crystal & symmetry & case & theory & remark & formation energy [eV] \\
\hline
HfIrRhNi & Pmmm, orthorhombic & neutral Rh antisite on the Ni site (Rh$_\text{Ni}$), 32-atom host supercell, chemical potentials taken from the elemental phases & r²SCAN & - & -0.4 \\
Au$_2$Cu$_2$Sn$_3$Bi & P3m1, trigonal & neutral Sn antisite on the Au site (Sn$_\text{Au}$) (next to 3 Bi, 2 Cu and 3 Sn), 32-atom host supercell, chemical potentials taken from the elemental phases & r2SCAN+rVV10 & - & 0.9 \\
In$_6$Ga$_2$N$_5$As$_3$ & P3m1, trigonal & neutral missing In atom (v$_\text{In}$) (site 3 of 6), 48-atom host supercell, chemical potentials taken from the elemental phases & HSE06 & doubtful: it includes the strain energy of another functional's geometry & 5.7 \\
Ru$_5$Pt$_3$ & Cmm2, orthorhombic & neutral missing Ru atom (v$_\text{Ru}$) (next to 4 Pt and 8 Ru), supercell of 32 atoms, under ruthenium-rich conditions & r²SCAN & - & 1.4 \\
In$_3$BiTe$_4$ & I4/mmm, tetragonal & neutral In antisite on the Te site (In$_\text{Te}$) (next to 2 Bi and 4 In), 32-atom host supercell, chemical potentials taken from the elemental phases & MACE-MPA-0 (machine-learned potential) & - & 0.7 \\
PbSn$_4$S$_5$ & I4, tetragonal & neutral Sn antisite on the S site (Sn$_\text{S}$) (next to 1 Pb and 5 Sn), 30-atom host supercell, chemical potentials taken from the elemental phases & PBEsol & - & 2.0 \\
Hf$_3$PtS$_4$Se$_4$ & Cm, monoclinic & neutral missing Se atom (v$_\text{Se}$) (site 3 of 4), 24-atom host supercell, chemical potentials taken from the elemental phases & LDA & doubtful: it includes the strain energy of another functional's geometry & 1.7 \\
WGa$_4$ & Im-3m, cubic & neutral W antisite on the Ga site (W$_\text{Ga}$), supercell of 25 atoms, under tungsten-rich conditions & r²SCAN & doubtful & 4.3 \\
WMo3Se5Te3 & Pm & neutral Se interstitial, 24-atom cell, from the pure elements & r2SCAN+rVV10 & doubtful: the cell, or its vacuum, may be too small for this result & 2.5 \\
Ta$_4$Nb$_2$C$_3$ & P31m, trigonal & neutral missing Ta atom (v$_\text{Ta}$) (site 1 of 2), 27-atom host supercell, chemical potentials taken from the elemental phases & HSE06 & doubtful: it includes the strain energy of another functional's geometry & 6.1 \\
monoclinic Al4GaInSb6 & Pm, monoclinic & neutral Al_In, 48-atom cell, from the pure elements & PET-OMat-S+D3(BJ) (machine-learned potential) & - & -0.1 \\
CuNi$_5$Te$_8$ & I-4m2, tetragonal & neutral N at an interstitial site (N$_\text{i}$), 28-atom host supercell, chemical potentials taken from the elemental phases & SevenNet-0 (machine-learned potential) & - & 2.4 \\